Simulation summary

Within GGA-PBEsol, cubic ordered Al0.25Ga0.75Bi (No. 215) is found to have a bulk modulus of 42 GPa.
Within GGA-PBEsol, rhombohedral InMnCl3 (No. 160) (remark: not the ground state) is found to have a bulk modulus of 34 GPa.
tetragonal TiVMnNi (No. 99) was studied in PET-OMat-S (machine-learned potential), where its bulk modulus equals 179 GPa.
Within MACE-MPA-0 (machine-learned potential), monoclinic Ta4Ru2N3 (No. 12) is found to have a bulk modulus of 235 GPa.
trigonal InAl2P3 (No. 156) (on the lattice of InAl2As3) was studied in SevenNet-l3i5 (machine-learned potential), where its bulk modulus equals 42 GPa.
Within SevenNet-0 (machine-learned potential), zinc-blende HgTe is found to have a bulk modulus of 33 GPa. Experiment gives it a bulk modulus of 43 GPa (zincblende).
orthorhombic ordered NbW0.5Mo1.5 (No. 35) was studied in SevenNet-l3i5 (machine-learned potential), where its bulk modulus equals 242 GPa.
Within MACE-MPA-0 (machine-learned potential), rhombohedral TiCr3O6 (No. 146) is found to have a bulk modulus of 155 GPa.
Within PET-OMat-S+D3(BJ) (machine-learned potential), trigonal ordered InTe0.25Se0.5S0.25 (No. 156) is found to have a bulk modulus of 28 GPa.
VHfCN (P4/mmm) was studied in SevenNet-l3i5 (machine-learned potential), where its bulk modulus equals 301 GPa.
Within GGA-PBEsol, rock-salt MgS (Fm-3m) is found to have a bulk modulus of 79 GPa. Experiment gives MgS (Fm-3m) a bulk modulus of 78.9 GPa.
Within r²SCAN, hcp Ru (No. 194) is found to have a bulk modulus of 341 GPa. As measured, Ru (P63/mmc) has a bulk modulus of 320.8 GPa (hcp).
Within GGA-PBEsol, YN (Fm-3m) (on the lattice of ScN) is found to have a bulk modulus of 425 GPa.
Within Stillinger-Weber (force field), trigonal Cd2ZnTe3 (No. 156) is found to have a bulk modulus of 47 GPa.
tetragonal NaLiTe (No. 129) was studied in PET-OMAD-S (machine-learned potential), where its bulk modulus equals 24 GPa.
Within PET-MAD-S 1.6 (machine-learned potential), rhombohedral PbCdS2 (No. 166) (on the lattice of PbZnS2) is found to have a bulk modulus of 100 GPa.